Relaxed structures from a DFT study of interstitial N near the interface of amorphous Al2O3 on amorphous InGaZn4O7

They can include metastable forms and reference structures, such as a clean host or a free molecule. Learned potentials proposed many of the starting structures, and made any amorphous part.

A periodic cell (Al104Ga22In22NO310Zn88, charge +3), relaxed in HSE06:
547
Lattice="11 11 0 -11 11 0 0 0 25.5228" pbc="T T T"
Zn 3.567 4.388 0.043
Al -7.378 12.356 0.019
Al 3.633 12.361 0.054
Zn 3.595 15.406 0.062
Zn 0.557 1.35 0.178
O -2.432 7.795 0.171
Zn 0.557 12.352 0.186
O -5.486 14.883 0.157
O 5.542 14.907 0.181
O -2.44 18.748 0.175
Al -0.315 4.595 0.332
Zn -5.912 8.658 0.337
Al -0.307 15.601 0.344
Zn 2.245 6.975 0.37
Zn -0.482 7.922 0.439
Zn 5.096 8.643 0.394
Zn 2.239 17.981 0.352
Zn -0.483 18.912 0.431
Ga -4.368 11.512 0.482
Ga 6.661 11.494 0.515
O -4.02 9.741 0.562
O 7.007 9.722 0.582
In -3.427 5.839 0.662
In -3.425 16.821 0.663
O -7.8 8.85 0.75
O 3.206 8.849 0.785
O 3.002 5.61 1.426
O -4.992 7.222 1.39
O 6.025 7.192 1.428
Zn -2.38 13.304 1.399
Zn 8.636 13.287 1.42
O 3.001 16.626 1.427
O -7.04 12.861 1.677
O 3.977 12.872 1.709
O -0.552 1.549 1.823
O -0.57 12.556 1.826
O -3.214 3.96 2.059
O -0.131 4.477 2.116
O 0.88 7.604 2.097
In 7.748 8.444 2.119
In -3.259 8.455 2.099
O 6.886 12.348 2.122
O -4.122 12.366 2.088
O -3.229 14.992 2.052
O -0.132 15.486 2.127
O 0.876 18.595 2.069
In -5.278 14.191 2.255
In 5.746 14.19 2.266
Zn -6.517 6.523 2.36
Zn 4.471 6.512 2.376
O -2.37 6.574 2.531
Zn 1.367 5.696 2.563
Zn -8.636 8.89 2.599
Zn 2.384 8.892 2.62
Zn 1.376 16.699 2.574
O -2.298 17.598 2.575
Zn -0.303 10.894 2.779
Zn 10.714 10.887 2.789
O -1.459 9.337 2.961
O -9.316 10.679 3.026
O 1.682 10.683 3.041
Ga -7.938 11.95 3.026
Ga 3.069 11.96 3.046
O -1.468 20.352 2.951
Zn 0.346 2.789 3.147
Zn 0.346 13.792 3.153
O -6.117 15.864 3.306
O 4.899 15.876 3.298
Zn -0.483 7.691 3.535
Zn -0.526 18.662 3.49
In -2.057 4.816 3.616
O -7.203 7.899 3.603
O 3.808 7.898 3.624
O -4.031 9.559 3.648
In -2.043 15.81 3.631
O 6.957 9.551 3.66
O 2.19 2.438 3.787
O -6.574 10.992 3.789
O 4.402 10.995 3.845
Zn -4.657 11.617 3.822
O 2.184 13.432 3.809
Zn 6.314 11.613 3.851
O 1.961 5.457 4.435
Zn -5.734 8.949 4.407
O -5.457 13.509 4.353
O 5.522 13.524 4.37
O 1.964 16.425 4.447
Zn 5.283 8.927 4.462
In 3.443 3.857 4.618
Ga -2.34 9.969 4.612
Ga 8.65 9.978 4.609
In 3.474 14.845 4.603
O -0.787 3.388 4.683
O -0.781 14.38 4.688
Zn -5.226 5.713 4.834
O -0.709 11.13 4.787
O 10.274 11.138 4.781
Zn -5.237 16.714 4.83
O 0.945 19.351 4.797
O 0.962 8.387 4.863
O -1.034 6.315 4.997
O -1.029 17.285 5.046
Zn 2.636 7.287 5.083
Zn 1.088 10.347 5.087
Zn 2.622 18.27 5.051
Zn -9.966 10.303 5.157
O -3.407 4.99 5.272
O -3.416 15.995 5.266
O -3.321 11.387 5.353
O 7.666 11.393 5.364
O 6.361 7.349 5.587
O -4.619 7.362 5.553
In 0.385 4.832 5.717
Zn -6.707 11.512 5.654
Zn 4.26 11.483 5.721
In 0.397 15.8 5.749
O -2.055 8.619 5.848
O -2.067 19.604 5.816
Ga -2.848 6.826 5.894
Zn -1.57 12.503 5.93
Zn 9.408 12.553 5.888
Ga -2.861 17.829 5.911
O -8.561 11.248 6.141
O -6.347 15.619 6.072
O 4.647 15.629 6.08
O -5.999 9.711 6.184
O 5.02 9.713 6.226
O 2.409 11.199 6.218
In -4.538 14.211 6.151
In 6.439 14.207 6.179
In -0.213 18.91 6.524
In -0.2 7.955 6.583
O 1.814 3.597 6.656
O 1.78 14.562 6.73
O 3.251 18.652 6.833
Zn 1.526 1.678 6.939
O 3.285 7.653 6.857
Zn -4.398 10.743 6.86
Zn 6.609 10.757 6.895
O -5.595 12.427 6.998
O 5.375 12.428 7.039
Zn 1.513 12.641 7.031
O -2.791 13.445 7.123
O 8.182 13.439 7.14
Zn -5.671 8.069 7.188
Zn 5.356 8.081 7.251
Zn -8.134 9.569 7.303
O 0.557 6.142 7.412
Zn 2.857 9.551 7.414
O 0.54 17.152 7.437
O 0.807 20.447 7.382
O -0.288 1.492 7.528
O 0.852 9.334 7.624
O -0.294 12.401 7.62
O -2.289 6.798 7.723
O -2.311 17.818 7.749
Zn 4.677 5.086 7.953
Zn 4.664 16.083 7.975
Zn 2.315 6.784 8.248
O -4.765 14.978 8.188
O 6.238 15.005 8.2
Zn 2.321 17.753 8.237
O -4.254 9.597 8.398
O 6.742 9.555 8.408
Zn -1.297 2.836 8.52
Ga 1.969 3.821 8.507
O -5.403 6.721 8.531
Zn -6.785 12.139 8.506
Zn -1.289 13.815 8.529
Zn 0.03 21.811 8.455
O 5.604 6.699 8.582
Zn 0.11 10.768 8.645
Zn 4.239 12.16 8.596
Ga 1.953 14.796 8.582
Zn -4.033 13.27 8.722
Zn -3.695 5.567 8.819
Zn 6.994 13.327 8.781
Zn -3.705 16.565 8.779
Zn -0.751 5.68 8.931
O -7.151 10.251 8.861
O -8.422 13.113 8.861
O 2.553 13.079 8.939
In -2.71 8.43 9.034
O 3.85 10.264 8.969
Zn -0.767 16.695 8.952
O 3.127 5.079 9.129
In 8.279 8.414 9.133
O 3.108 16.09 9.145
O -2.232 15.413 9.336
O 0.413 3.975 9.438
O -2.203 4.413 9.364
O 0.366 14.999 9.453
O -1.489 10.007 9.613
O 9.512 10.055 9.572
O 2.44 7.622 9.925
O -5.339 12.323 9.87
O 5.719 12.363 9.934
O 2.265 18.687 9.874
Zn 5.639 10.136 10.031
Zn -5.329 10.171 10.025
O -9.826 10.968 10.072
O -2.453 12.953 10.051
O 8.613 12.974 10.079
O -0.507 7.044 10.282
O 1.173 10.879 10.309
O -3.455 7.057 10.396
Zn -5.466 7.232 10.39
O -0.624 18.046 10.367
Zn 5.547 7.156 10.467
O -3.461 18.016 10.467
In -8.17 9.553 10.568
In 2.854 9.528 10.724
Ga -2.45 11.239 10.681
Ga 8.534 11.267 10.676
In -8.885 12.669 10.9
In 2.185 12.606 11.01
Ga -2.613 14.594 11.019
Ga -2.561 3.624 11.11
Ga 1.123 7.163 11.074
Ga 1.039 18.196 11.112
Zn -0.13 21.008 11.115
Zn 3.497 5.041 11.178
O -6.276 8.798 11.212
O 7.179 10.248 11.233
O 4.773 8.732 11.279
Zn -0.243 9.767 11.309
O -3.851 10.322 11.307
Zn 3.46 16.059 11.264
Zn 0.365 4.319 11.402
Ga -5.641 13.324 11.355
Ga 5.425 13.423 11.392
O 6.632 14.838 11.381
Zn 0.353 15.329 11.442
O -7.311 14.11 11.536
O 3.724 14.131 11.52
O -4.394 14.696 11.465
Zn -2.003 6.894 11.686
O -7.68 11.211 11.757
O 3.528 11.228 11.835
Zn -2.042 17.735 11.767
O -1.418 4.891 11.877
O -6.054 6.12 11.943
O -1.49 15.775 11.901
O 1.034 19.811 11.993
O 0.612 2.502 12.088
O 1.719 5.67 12.083
O 4.961 5.994 12.056
O 1.205 8.706 12.064
O -1.292 11.195 12.1
O 0.682 13.54 12.105
O 1.662 16.703 12.061
O 9.66 11.097 12.169
O -1.584 8.556 12.665
Zn -4.522 5.285 12.76
O -2.501 2.53 12.881
Zn -3.263 9.494 12.924
Zn -4.615 16.008 12.92
Ga -0.867 1.693 12.988
Zn -6.325 7.827 12.961
Zn 4.802 7.78 13.018
Zn 7.689 9.746 12.974
O -5.47 12.36 12.995
Ga -0.759 12.675 12.962
O -2.422 13.53 13.041
O 5.655 12.593 13.139
O -1.996 19.267 13.153
Al -7.038 11.439 13.341
Al 4.132 11.499 13.444
O -3.01 6.233 13.628
Zn -0.064 19.676 13.62
Zn 0.033 8.549 13.713
Zn -1.345 5.291 13.819
O -3.13 16.845 13.823
Al 2.034 6.047 13.943
O 3.07 7.489 13.942
Zn -1.736 15.516 13.864
O 2.975 18.484 13.878
Ga -3.859 12.819 14.003
Zn -6.767 14.126 14.011
Zn 4.303 14.237 13.997
Al 1.915 17.014 14.015
Zn 1.42 2.699 14.136
O -4.604 8.439 14.064
Ga 7.123 13.428 14.112
O 6.381 8.252 14.178
O -7.971 12.619 14.157
O 3.161 12.66 14.215
Zn 1.518 13.706 14.203
O 2.826 15.468 14.215
O 0.302 17.895 14.221
O 2.766 4.452 14.322
O 0.331 6.672 14.321
O -6.835 9.952 14.327
O 6.208 15.071 14.317
O -0.295 3.887 14.43
O 4.253 9.958 14.396
O 0.142 12.234 14.424
O 0.022 1.27 14.469
O -4.759 14.443 14.482
O -0.08 15.027 14.501
Al -2.992 18.488 14.468
O 7.185 10.628 14.63
O -3.834 10.865 14.58
O 1.256 9.629 14.835
O 1.218 20.707 14.782
Al -8.22 8.878 14.923
Al -3.445 7.341 14.957
Al 2.864 8.91 14.968
Al -5.25 9.82 15.203
Al 5.816 9.7 15.306
Al -10.71 10.99 15.572
Al 0.366 10.99 15.562
O -2.896 12.84 15.799
O 7.791 12.915 15.773
O -2.017 7.84 15.864
O 9.634 10.376 15.918
O -2.011 18.76 15.92
O 4.447 5.888 15.962
O -1.289 10.382 15.971
Al 8.083 11.21 16.005
Al 5.917 15.809 16.031
O 4.332 16.733 16.04
O 1.574 16.753 15.981
Al 0.098 17.879 15.966
Al -0.268 3.808 16.143
O 1.972 6.023 16.138
Al 0.32 6.692 16.124
Al -2.867 11.124 16.074
O -6.671 14.152 16.11
O 4.674 14.269 16.143
Al 3.116 15.393 16.144
N -5.362 16.547 16.109
Al 2.846 4.34 16.198
O -4.274 6.447 16.193
Al 0.32 15.284 16.188
O -4.533 17.411 16.212
O 1.435 3.219 16.325
O 1.779 14.182 16.253
Al -4.84 14.649 16.3
O -5.734 11.203 16.516
O -7.906 8.35 16.565
O 3.139 8.416 16.643
O 5.371 11.205 16.583
O -0.825 5.466 16.663
O -4.66 8.975 16.651
O -0.819 16.625 16.731
O 6.333 8.943 16.825
O -3.556 4.229 16.949
O -3.206 15.135 16.865
Al -1.273 8.927 16.982
O 0.308 19.293 17.042
Al -1.334 19.977 16.994
O 0.343 8.205 17.071
O -10.261 11.521 17.11
O 0.913 11.52 17.065
Al -6.417 12.696 17.131
Al 4.869 12.82 17.126
Al -2.244 13.662 17.197
O -1.173 2.913 17.276
O -0.584 14.187 17.252
Al 3.333 6.593 17.474
Al 1.649 12.983 17.53
Al 7.959 13.585 17.531
Al 3.551 17.48 17.485
Al 1.443 1.967 17.611
Al -2.403 5.408 17.579
Al -2.27 16.418 17.646
Al -4.587 7.499 17.756
O -3.305 10.967 17.774
O 7.748 11.069 17.758
Al 1.886 19.638 17.842
O 3.152 4.778 17.932
Al 1.88 8.755 17.883
O 3.325 12.524 17.94
O -5.104 13.694 17.902
Al 6.367 7.658 18.036
Al -4.956 10.282 17.957
Al 6.083 10.357 18.046
O -7.896 12.482 17.987
O 3.122 15.743 17.954
O 6.193 13.4 18.216
O 4.928 6.699 18.441
O -5.956 6.603 18.471
O -3.215 6.657 18.538
O -3.301 17.579 18.462
O 2.389 18.18 18.629
O 2.304 7.267 18.687
O 9.435 9.45 18.683
O -1.481 9.457 18.664
O -1.899 12.891 18.77
O -8.79 10.005 18.857
O 2.238 10.098 18.904
O 1.043 3.015 18.956
O -5.086 8.878 19.044
O 1.269 13.894 19.009
O -1.838 4.631 19.132
O 8.771 12.949 19.123
Al -0.57 14.164 19.145
Al -0.844 3.128 19.158
O 6.007 8.941 19.219
Al -2.005 11.166 19.193
O -5.907 11.29 19.232
O -1.796 15.581 19.175
Al 8.942 11.186 19.269
Al -7.702 11.311 19.291
Al 3.346 11.422 19.316
O 5.109 11.219 19.39
Al 2.484 4.245 19.501
Al 2.581 15.173 19.515
Al -5.348 14.175 19.592
Al 5.785 14.113 19.76
O -4.603 15.75 19.979
O -4.529 4.727 20.065
O 1.104 5.338 20.085
Al -5.797 5.949 20.101
Al 5.127 5.986 20.077
Al -1.006 8.56 20.09
O -7.107 14.143 20.072
O 3.993 14.102 20.133
O 1.144 16.259 20.069
O 0.688 19.393 20.147
Al -1.039 19.525 20.071
Al -2.836 5.682 20.17
O 0.714 8.469 20.208
Al -2.873 16.6 20.189
O -0.315 11.274 20.291
O 10.665 11.271 20.269
Al 2.013 17.944 20.338
Al 1.963 7.012 20.391
Al -9.848 10.127 20.449
O -1.829 18.059 20.424
O -1.69 7.053 20.47
Al 1.189 10.193 20.478
O -3.197 10.943 20.517
O 3.527 5.604 20.631
Al -5.968 8.65 20.561
O 7.766 10.839 20.587
O 3.581 16.577 20.642
Al 5.009 8.687 20.658
O -8.584 11.411 20.796
Al -4.867 11.416 20.831
O 2.453 11.466 20.85
Al 6.129 11.382 20.947
O -0.492 3.056 20.981
O -7.695 8.334 20.968
O 3.288 8.364 21.019
O -5.082 13.151 21.007
O -0.409 14.033 20.956
O -5.13 7.191 21.186
O 5.826 7.173 21.194
O 5.948 13.112 21.203
Al 0.549 4.394 21.442
Al 0.623 15.365 21.467
O -5.709 10.048 21.576
Al -0.254 1.445 21.684
O -1.51 9.233 21.652
O 5.279 10.027 21.711
Al -0.215 12.434 21.704
O -1.484 20.197 21.658
Al -6.717 13.667 21.8
Al 4.283 13.653 21.884
O 2.166 3.799 22.04
O -2.626 5.584 22.028
O -2.617 16.544 22.023
O 2.23 14.767 22.073
O 1.834 17.624 22.133
O 1.821 6.662 22.169
Al -1.973 7.331 22.202
Al 8.419 10.504 22.25
Al -2.579 10.559 22.203
Al -2 18.311 22.184
O -10.062 10.078 22.363
O 0.926 10.138 22.401
Al 3.263 5.349 22.521
O -1.745 12.182 22.535
Al 3.301 16.345 22.529
Al -8.649 11.338 22.582
Al 2.361 11.356 22.636
O 9.249 12.136 22.553
Al -8.023 8.078 22.738
O -7.017 12.174 22.7
Al 2.968 8.086 22.789
O 3.98 12.173 22.815
O -6.282 15.103 22.789
O 4.732 15.109 22.838
O 1.079 1.633 22.926
O -4.171 11.393 22.904
O -0.228 4.862 22.973
O -3.364 7.946 23.028
O 7.615 7.934 23.014
O 6.844 11.343 22.999
O 1.083 12.653 22.981
O -0.204 15.814 22.974
Al -5.017 7.238 23.087
Al 5.961 7.223 23.11
O -6.781 6.848 23.151
O 4.2 6.836 23.17
O -0.571 18.485 23.244
Al -2.052 4.618 23.347
O -0.565 7.541 23.279
Al -5.933 10.599 23.333
Al -0.4 9.355 23.401
Al 5.062 10.582 23.428
O -3.45 14.403 23.392
O 7.567 14.402 23.41
Al -2.034 15.591 23.352
Al -0.387 20.301 23.374
O -7.74 9.871 23.454
O 3.248 9.866 23.513
Al -3.099 12.691 23.542
Al 7.905 12.683 23.557
Al 0.8 6.381 23.672
Al 0.818 17.365 23.653
Al 1.651 3.281 23.767
Al 1.67 14.291 23.808
O 8.96 9.938 23.904
O -2.061 10.003 23.886
O -5.251 8.916 24.043
Al -4.967 15.226 23.998
Al 6.058 15.237 24.018
O 2.276 5.103 24.098
O 5.747 8.871 24.105
O 2.291 16.113 24.102
O -4.461 5.901 24.217
O 1.924 7.891 24.243
O -4.471 16.883 24.218
O 1.936 18.882 24.196
Al -3.298 8.917 24.549
Al 7.697 8.883 24.563
O -7.972 13.741 24.734
O 3.038 13.757 24.788
Al -8.883 9.581 24.986
Al 2.112 9.59 25.03
O -5.946 11.444 25.031
O 0.395 3.178 25.087
O -1.926 4.765 25.127
O 0.287 9.571 25.107
O 5.057 11.412 25.11
O 0.412 14.185 25.121
O -1.92 15.741 25.128
O 0.297 20.535 25.076
O -2.997 12.484 25.256
O 8.017 12.477 25.277
O 0.339 6.168 25.432
O 0.341 17.165 25.412
O -8.824 11.332 25.467
O 2.184 11.339 25.517
